Crystal  Symmetry  Case  Theory  Remark  Result
breakdown of SiClCH3 already adsorbed on molybdenum (110) into CH3* and SiCl*  -  -  r²SCAN+rVV10//rev-vdW-DF2  not checked against measurements  reaction energy at infinite separation of the adsorbed species -0.91 eV
H–Si(100)(2×1) with one Si–H bond per dimer atom  -  band of the C-C stretch of CH bonded to two C and Hf (2 modes per cell) at the reacting site after the step Si-H* + HfCp(NMe2)3 → Si-Hf(C5H5)(NMe2)2* + HNMe2, cell area 1.2 nm²  r²SCAN+rVV10  the product may have lower forms  intensity-weighted ⟨ν̃_harm⟩ 1391 cm-1; vibrational wavenumber in the harmonic approximation with hydrogen exchanged for deuterium 1365 cm-1
alpha-quartz SiO2  P3221  hydrogen at an interstitial site complexed with a substitutional arsenic impurity at the silicon site, charge state 0, C1 symmetry  HSE06 at r²SCAN's lattice  -  H–O bond length at the defect 0.967 Å; H···A distance (A = nearest acceptor faced by the defect H, here O) 1.733 Å
unsupported 6-cation-layer HfO2 (100) slab cleaved from the monoclinic P21/c phase  -  O → 2 Cl substitution, 1 per 27 Å² on each side  LDA on r²SCAN+rVV10 geometries  not checked against measurements  E_surf (mean of both faces, relative to the crystal and free HCl and H2O at 0 K) 1.15 J/m2; ΔE vs. bulk m-phase (P21/c) and free HCl and H2O at 0 K 324.9 meV per cation; ΔE_rxn per O exchanged for 2 Cl (clean-slab reference, HCl consumed, H2O formed, negative if favored) -1.506 eV; abs. face-to-face vacuum-level offset 0.00 eV
InGaZnO4 in non-crystalline form  -  one He atom, at the bottleneck of one simulation cell, within a ring of 3 Ga, 1 Zn and 4 O, centered 1.67 Å from the nearest atom of the unperturbed glass, shortest contact He···O 2.05 Å  r²SCAN on r²SCAN+rVV10 geometries  not checked against measurements; a learned potential made the glass  activation energy for permeation, from the gas phase to the top of the easiest path through the glass 1.45 eV; activation energy for diffusion, from the most stable site to the top of the easiest path through the glass 0.97 eV
amorphous In-Ga mixed oxide with a molar In-to-Ga ratio of 1:2  -  O atom (bonded to 3 Ga; 2.55 Å from the defect) at an O vacancy (charge +2; the missing O was bonded to 2 In and 2 Ga; nearest metals In at 2.1 Å, Ga at 2.4 Å, Ga at 2.5 Å, In at 2.5 Å and Ga at 3.6 Å)  r2SCAN meta-GGA  such values missed their lab check; a learned potential made the glass  ¹⁷O quadrupole coupling constant (C_Q) 4.16 MHz; η (EFG) 0.46
the reaction Ru(acac)2* → Ru(acac)* + acac* on Ru(10-15)  -  acac: acetylacetonate  RPBE//rev-vdW-DF2  the barrier may be too low, as DFT didn't follow the whole path  activation energy (Ea) relative to the adsorbed reactant state 0.22 eV
GaAs  -  gallium-site vacancy complexed with an arsenic-site vacancy, charge +1, spin 1/2, about Cs symmetry, nucleus: Ga with 4 As at 2.44 to 2.48 Å, 2.45 Å from the atom with the most spin, mean of 2 alike  PBEsol on HSE06 geometries  sensitive to the k-mesh; the isotropic part lacks core polarization  isotropic hyperfine parameter a(⁶⁹Ga) -4.01 MHz; b(⁶⁹Ga) (axial hf term, A∥ = a + 2b) 5.50 MHz
TiN(111) with 1 ML O on the next N sites, H on 1/3 of the O, and adsorbed CHF3  -  coverage 1.08 × 10¹⁴ cm⁻², molecular state  r²SCAN+rVV10  an idealized termination  net QTAIM charge of the adsorbate -0.01 e; work function shift upon adsorption 0.45 eV
gaseous W(iPr)Cl5  -  name: pentachloro(isopropyl)tungsten  ωB97X-D3(BJ)  -  ZPE correction 2.763 eV
short-circuited capacitor of tetragonal P4mm BaTiO3(001) with Ru-terminated RuAl(001) electrodes  -  16 cation planes thick, ending in TiO2 below and BaO above, CsCl-type RuAl strained to fit the film, abrupt single-domain model, polarized toward the top interface  TASK on r²SCAN+rVV10 geometries  not checked against measurements; the electrode is strained by up to 5.9%; carriers spilled into the film in r2SCAN+rVV10, so barriers and fields reflect a pinned band edge, not the interface  out-of-plane E-field in the film (negative if depolarizing) -2.9 MV/cm
reaction Cu(dmap)2* → Cu(dmap)* + dmap* on Al-terminated θ-CuAl2(001) precovered with 1.1 dmap per nm²  -  1.83 nm² cell, dmap: 1-dimethylamino-2-propoxide  RPBE//rev-vdW-DF2  the surface itself rearranges  activation energy (Ea) relative to the adsorbed reactant state 0.16 eV; transition-state energy referenced to the vapour-phase reactant -1.56 eV
polar orthorhombic (Pca21) Hf0.5Zr0.5O2  -  (001) film, biaxial strain ε = -2%, one quasi-random cation arrangement in a Hf16Zr16O64 cell  r²SCAN+rVV10  -  effective coordination number (ECN) of Hf 6.8; average bond length of Hf 2.117 Å; effective coordination number (ECN) of Zr 6.8; average bond length of Zr 2.129 Å; effective coordination number (ECN) of O 3.4; average bond length of O 2.121 Å
monolayer MoS2  -  -  HSE06+D3(BJ)//r²SCAN+rVV10  a thin slab's edges, which may be those of its other face  valence band maximum relative to the vacuum level -6.38 eV; conduction band minimum relative to the vacuum level -4.23 eV
the reactant complex of the gas-phase abstraction Al(C2H5)3 + CH3 → Al(C2H4)(C2H5)2 + CH4  -  doublet  ωB97X-D3(BJ)  -  d(C–H) for the bond broken by the reaction 1.10 Å; Mayer bond order of the reaction's scissile C–H bond 0.96; distance between the C and H atoms that become bonded in the reaction 3.18 Å; MBO(C–H) for the bond formed during the reaction 0.00
the asymmetric 48.9° grain boundary (1 -4 0)/(-10 -2 7) (Σ51) in bcc Nb  -  -  RPBE  not checked against measurements; may depend on the cell's size  grain boundary energy per unit area 1.19 J/m2
bare (0001) surface of α-Al2O3  -  top Al atom (originally bonded to 3 O) carrying 1 acac (the surface has 1 H on its O atoms), 1.37 nm² surface cell  r²SCAN+rVV10  -  Bader atomic charge of Al 2.59 e; summed ligand Bader charge -0.87 e; displacement of the Al atom toward the vacuum 0.46 Å; bond length from the Al atom to its nearest bonded surface atom 1.71 Å; residual coordination number of the Al atom to the surface 3
amorphous InGaZnO_x (In/Ga/Zn molar ratio 3/1/1)  -  O atom (bonded to 3 In at 2.08 to 2.17 Å), quenched sample no. 3, free of defects  r2SCAN meta-GGA  such values missed their lab check; a learned potential made the glass  ¹⁷O quadrupole coupling constant (C_Q) -4.11 MHz; η (EFG) 0.53
surface-hydroxylated m-ZrO2(-111) (4.5 OH_br/nm²)  -  N atom (in C6H18N3Zr; bonded to 2 C and Zr) of the adsorbed product of the step O-H* + Zr(NMe2)4 → O-Zr(NMe2)3* + HNMe2, adsorbate coverage of 0.75 per nm²  r²SCAN on r²SCAN+rVV10 geometries  the product may have lower forms  ground-state q_Bader(N) -1.31 e; Bader charge on N in the core-hole state, including the charge of the hole -1.21 e; gain in QTAIM electron population of the adsorbate due to the core hole (exaggerates the charge transfer) 0.22
amorphous InGaZnO_x (In/Ga/Zn molar ratio 1/3/2)  -  Ga atom (neighbours O at 1.80, 1.85, 1.85 and 1.88 Å; nearest metal In at 3.03 Å; 2.51 Å from the defect) at interstitial H (charge 0; as H on metal; nearest metals Zn at 1.6 Å, Ga at 2.5 Å, Zn at 2.8 Å, Ga at 3.0 Å and In at 3.2 Å)  LAK on r²SCAN geometries  a learned potential made the glass; the structure isn't a minimum in HSE06; the isotropic part lacks core polarization; this form is never the stable one in HSE06  isotropic average Tr(A)/3 of the ⁶⁹Ga hyperfine tensor -22.1 MHz; smallest-magnitude ⁶⁹Ga A-tensor principal value -21.4 MHz; ⁶⁹Ga HFC tensor principal value of intermediate magnitude -22.3 MHz; principal ⁶⁹Ga HFCC (largest in magnitude) -22.5 MHz
a-HfO2 on a-In3GaZn2O8  -  O atom (bonded to 1 Ga at 1.82 Å, 2 Zn at 2.04 to 2.09 Å and 1 In at 2.11 Å; 6.9 Å into the amorphous In3GaZn2O8 from the interface) in a stack  PBEsol ΔSCF on HSE06 geometries  atoms' shifts narrowly missed their lab check; one small model of the interface  O 1s XPS peak shift towards higher binding energy from the average position inside the amorphous In3GaZn2O8 0.27 eV; initial-state ΔBE(O 1s) vs. mean line in the a-In3GaZn2O8 interior 0.18 eV; O 1s final-state shift vs. the mean BE inside the a-In3GaZn2O8 layer 0.09 eV
cubic Ir  Fm-3m  H-O pair (interstitial H and O off-centre on a vacant Ir site), 108-site cell, pair separation 2.06 Å, no common host neighbours, H with 3 and O with 3 Ir neighbours  PBEsol on rescaled r²SCAN geometries  not checked against measurements; may include binding to the vacancy beside O  E_bind (> 0 attractive, < 0 repulsive) 0.880 eV
polar Pca2₁ Hf0.5Zr0.5O2 containing Sc on 6.25% of cation sites together with compensating O-site vacancies on 1.56% of O sites  -  (111) thin film, in-plane biaxial strain +3%, one Hf15Zr15Sc2O63 quasirandom supercell, homogeneous ferroelectric switching along the Pbcm path in which O²⁻ penetrates the cation planes  r2SCAN meta-GGA  not checked against measurements  energy barrier to polarisation reversal, ΔEb 179.1 meV per formula unit; energy difference between the reversed and initial states at fixed dopant positions -6.3 meV per formula unit; switched charge density along c divided by two (Ps) 76.7 μC/cm²
TiF4 + (CH3)3CNH2 → Ti((CH3)3CNH)F3 + HF (protonolysis, gas phase)  -  -  PW6B95-D3(BJ)//ωB97X-D3(BJ)  the same calculation in ωB97M-V missed its lab check on transition metals' reaction enthalpies  heat of reaction ΔH at 298 K 70.6 kJ mol⁻¹